{"formula": "an isolated pair of neutral C and Pb atoms", "case": "lowest electronic state found, classical scattering by the repulsive part of the potential, by centre-of-mass energy", "xc": "scalar-relativistic PBE0", "remark": "not checked against measurements", "momentum-transport cross section for collisions at 100 eV [Å²]": 2.98, "momentum-transport cross section for collisions at 300 eV [Å²]": 1.76, "momentum-transport cross section for collisions at 1000 eV [Å²]": 0.882, "momentum-transport cross section for collisions at 3000 eV [Å²]": 0.409}
{"formula": "amorphous SiO2 with 4.1 OH/nm²", "case": "reaction O-[C3H9Si]* + ZnEt2 → O-ZnEt* + [C3H9Si]Et (ZnEt2 = diethylzinc) at a full inhibitor layer of (dimethylamino)trimethylsilane (bound by SiMe3(NMe2) + H* → SiC3H9* + C2H7N; 2.8 per nm²), 1.45 nm² surface unit cell", "xc": "ωB97M-V//r2SCAN+rVV10", "remark": "not checked against measurements; one patch of a glass that a learned potential made; the slab has a lower form", "saddle-point energy relative to the isolated reactants [eV]": 1.38, "activation barrier relative to the adsorbed state [eV]": 2.01, "reaction energy before product desorption, relative to the separated reactants [eV]": -0.50, "overall reaction energy, separated reactants to separated products [eV]": 0.10}
{"formula": "bare Mo(110)", "case": "reaction [C2H5O]* + HfCl4 → Cl* + [C2H5O]HfCl3 at a full inhibitor layer of ethanol (bound by EtOH → C2H5O* + ½ H2; 5.9 per nm²), 1.54 nm² cell", "xc": "optB88-vdW//r2SCAN+rVV10", "remark": "not checked against measurements", "reaction energy before product desorption, relative to the separated reactants [eV]": -1.33}
{"formula": "N,N'-dimethylacetamidinate (Me-amd) dissociation Al(Me-amd)Cl2* → AlCl2* + Me-amd* on Al/Ni-terminated NiAl(110)", "case": "Me-amd: N,N'-dimethylacetamidinate", "xc": "rev-vdW-DF2", "d_TS(Al-N), breaking bond [angstrom]": 2.85, "absolute value of the transition-state imaginary frequency, frozen slab [cm^-1]": 21, "total net Bader charge of the adsorbed species in the TS geometry [e]": -0.46, "zero-point energy correction to the forward activation energy [eV]": -0.01}
{"formula": "splitting of AlH3(N(CH3)3)* into AlH3* and N(CH3)3* on the Al/Ir termination of IrAl(110)", "xc": "harmonic transition-state theory on rev-vdW-DF2", "remark": "this method missed its lab check on barriers; it probably has a faster way to split", "log10(k_f/s⁻¹) at 200 °C": 4.6, "log10(k_f/s⁻¹) at 300 °C": 6.2, "log10(k_f/s⁻¹) at 400 °C": 7.3, "base-10 logarithm of the reactive sticking coefficient at 300 °C": 0.0}
{"formula": "regular Zn–O bond near the interface between amorphous InGaZnO4 and amorphous HfO2 on top of it", "case": "0.4 Å into the amorphous HfO2 from interface 1, total charge 0, reaction: Zn-O + H2 → Zn-H + H-O", "xc": "r2SCAN+rVV10", "remark": "one path at one site in one model; the reactants have a lower arrangement; not checked against measurements", "relative energy of the initial state (zero: separated neutral site and H2 gas molecule) [eV]": 1.33}
{"formula": "an isolated pair of neutral Cl and Cs atoms", "case": "lowest electronic state found, classical scattering by the repulsive part of the potential, by centre-of-mass energy", "xc": "scalar-relativistic ωB97M-V", "remark": "not checked against measurements", "momentum-transport cross section for collisions at 100 eV [Å²]": 4.99, "momentum-transport cross section for collisions at 300 eV [Å²]": 2.92, "momentum-transport cross section for collisions at 1000 eV [Å²]": 1.42, "momentum-transport cross section for collisions at 3000 eV [Å²]": 0.680}
{"formula": "the reaction C2H2* → CHC* + H* on Rh(211)", "xc": "RPBE//rev-vdW-DF2", "remark": "not checked against measurements", "reaction energy E_rxn, non-interacting separate adsorbates [eV]": -0.44}
{"formula": "wurtzite OZn", "case": "pair made of a N substitutional on O and a Cu substitutional on Zn, charge 0, spin 1, about C1 symmetry, nucleus: Cu with 1 N at 1.82 Å and 3 O at 1.98 to 2.02 Å, part of the defect and with the most spin", "xc": "r2SCAN on HSE06 geometries", "remark": "transition-metal guests' couplings missed their lab check; much of the isotropic part may be the PAW potential's error; the orbital term is left out, and may be large", "isotropic hyperfine coupling constant a_iso for ⁶³Cu [MHz]": -53.7}
{"formula": "gas-phase dissociative ionization e⁻ + ZnCl2(SMe2) → ZnCl2⁺ + Me2S + 2 e⁻", "xc": "ωB97M-V//ωB97X-D3(BJ)", "remark": "not checked against measurements", "reaction threshold energy from thermochemistry at 0 K [eV]": 12.49}
{"formula": "BH2OC(CF3)(CHC(CF3)(O)) adsorbed on Ru(0001)", "xc": "optB88-vdW//rev-vdW-DF2", "remark": "the same calculation in rev-vdW-DF2 missed its lab check", "E_ads (negative if bound) [eV]": -3.05, "formation energy relative to BH3(g), H2O(g), CH4(g), HF(g) and H2(g) [eV]": 4.93}
{"formula": "AlHMe2 adsorbed on bare RuAl(110)", "case": "associative (non-dissociative) adsorption at 1.00 nm⁻²", "xc": "rev-vdW-DF2", "remark": "partly dissociated, with a bond stretched by over 18%; at best metastable, as a reacted form is lower in r2SCAN+rVV10", "shortest bond from adsorbate H to surface Ru [angstrom]": 1.68}
{"formula": "polar orthorhombic HfO2 (space group Pca2₁)", "case": "(111)-oriented film under -2% epitaxial (biaxial) strain, coherent switching in which polar and spacer layers interchange", "xc": "DFT-PBEsol", "remark": "the same calculation in r2SCAN+rVV10 missed its lab check; real films switch at far lower fields", "E_c (intrinsic, max. path slope, forward) [MV/cm]": 15.0, "intrinsic coercive field from the maximum slope of the switching path, backward [MV/cm]": 15.1}
{"formula": "aqueous conversion of [Co(C3H2O4)(OH)(H2O)3]⁻ (octahedral, quartet, ligand bound by 2 carboxyl O) to [Co(C3H2O4)(OH)(H2O)2]⁻ (trigonal bipyramidal, quartet, ligand bound by 2 carboxyl O)", "case": "balanced by liquid water; ligand, in any protonation state: malonate", "xc": "r2SCAN-D4/SMD//B3LYP-D4 with no outer waters", "remark": "not checked against measurements", "standard Gibbs energy difference (products − reactants) at 25 °C [kJ/mol]": -10.1}
{"formula": "Zr_Mo+V_S defect complex in free-standing 2H-MoS2 single layer", "xc": "dielectric-dependent range-separated hybrid r2SCAN", "remark": "such values missed their lab check", "transition level ε(-/2-) measured from the VBM [eV]": 2.17, "transition level ε(-/2-) measured down from the CBM [eV]": 0.58, "vacuum-referenced (-1/-2) charge transition level [eV]": -4.49}
{"formula": "bare a-InGaZnO4", "case": "surface Zn atom (bonded to 3 O, and to F of the adsorbate; 1.8 Å below the adsorbate-free surface's top heavy atom) beside intact adsorbed ClF3, areal coverage of 0.86 per square nanometer", "xc": "PBEsol ΔSCF on r2SCAN+rVV10 geometries", "remark": "its lab check passed, but had no case like this; one small patch, and a learned potential made the glass; partly dissociated, with a bond stretched by over 18%; at best metastable, as a reacted form is lower", "ΔBE(Zn 2p3/2) vs. the substrate peak [eV]": 0.49}